Simulation summary

According to r2SCAN+rVV10, a surface Hf atom (bonded to 5 O and N, and to O of the adsorbate; 1.2 Å below the adsorbate-free surface's top heavy atom) beside intact adsorbed iPrOH on aminated m-HfO2(001) (3.8 μ-NH2 nm⁻², 3.8 μ-OH nm⁻²) (adsorption density 0.95 nm⁻²) (remark: the surface is metastable, as it has a lower form) has a shortest bond length Hf-O of 1.99 Å, a longest bond length Hf-O of 2.24 Å, a bond length Hf-N of 2.21 Å and a bond length Hf-O (to the adsorbate) of 2.38 Å.
According to HSE06-D3(BJ)//r2SCAN+rVV10 with a CCSD(T) cluster correction, the reaction O-H* + SiMe2Cl2 → O-SiMe2Cl* + HCl (first ligand exchange) on α-cristobalite SiO2(101) slab with 4.9 single Si–OH groups per square nanometer of surface (lateral cell size 1.63 nm²) (remark: not checked against measurements) has an adsorption energy before reaction (negative if bound) of -0.61 eV, a reaction energy (from the separated reactants to the separated products) of -0.54 eV, a reaction energy (from the separated reactants to the adsorbed products, before desorption) of -0.73 eV and a desorption energy of the gaseous product of 0.19 eV.